DFT results

the reaction Ni(CH2CHCH2)(Cp)* + H* → Ni(Cp)* + CH3CHCH2* on Ni/Si-terminated NiSi(111) precovered with 2.6 H per nm², 1.16 nm² cell by optB88-vdW//rev-vdW-DF2 (remark: the same calculation in rev-vdW-DF2 missed its lab check on clean surfaces' barriers; the layer rearranges into a higher form than its reference, and a lower one may exist; the path may rise further; only an estimate, as no saddle converged) => activation barrier with respect to the separately adsorbed reactants 0.58 eV
step in which adsorbed CH3C(O)2CHC(O)O and adsorbed O react to give adsorbed CH3C(O)2CC(O)O and adsorbed OH on Rh(100) by rev-vdW-DF2 (remark: this method missed its lab check) => activation barrier with respect to the separately adsorbed reactants 1.70 eV
reaction Ti(N(CH3)2)2Cl2* + Si* → Ti(N(CH3)2)2Cl* + SiCl* on Si-terminated C54-TiSi2(111) precovered with 8.8 Si per nm², slab area 1.82 × 10⁻¹⁴ cm² per cell by rev-vdW-DF2 (remark: this method missed its lab check on clean surfaces' barriers; the search may have missed a lower arrangement of the layer; the barrier may be too low, as DFT didn't follow the whole path) => activation barrier with respect to the separately adsorbed reactants 0.19 eV
conversion of Ta(CH3O)5(NH)* + H* to Ta(CH3O)4(NH)* + CH3OH* on the N termination of ε-TaN(10-11) by rev-vdW-DF2 (remark: this method missed its lab check; a much lower path may exist; further bonds break past the saddle) => activation barrier with respect to the separately adsorbed reactants 2.16 eV
reaction NH3* + O* → NH2* + OH* on Al-terminated D023-ZrAl3(110) by r2SCAN+rVV10//rev-vdW-DF2 (remark: the same calculation in rev-vdW-DF2 missed its lab check; the barrier may be too low, as DFT didn't follow the whole path) => activation barrier with respect to the separately adsorbed reactants 0.87 eV
reaction IrCp(CO)2* + O* → IrCp(CO)* + CO2* on Ir(100) by r2SCAN+rVV10//rev-vdW-DF2 (remark: the same calculation in rev-vdW-DF2 missed its lab check; an adsorbate's ring lies on the surface, and has nearly left its metal; the saddle is only one stage's, and another may be higher; DFT didn't follow the whole path) => activation barrier with respect to the separately adsorbed reactants 1.91 eV
the reaction BH3* + F* → BH2* + HF* on Mo(321) precovered with 10.8 F per nm², 1.11 nm² cell by r2SCAN+rVV10//rev-vdW-DF2 (remark: the same calculation in rev-vdW-DF2 missed its lab check on clean surfaces' barriers; the layer rearranges into a higher form than its reference, and a lower one may exist) => activation barrier with respect to the separately adsorbed reactants 1.30 eV
HCl* + O* → OH* + Cl* on the mixed silicon–titanium-terminated (0001) surface of Ti5Si3 by r2SCAN+rVV10//rev-vdW-DF2 (remark: the same calculation in rev-vdW-DF2 missed its lab check; run without spin, with rev-vdW-DF2's change with spin added; the program warned about an electronic state; an adsorbed atom has sunk below the surface) => activation barrier with respect to the separately adsorbed reactants 0.27 eV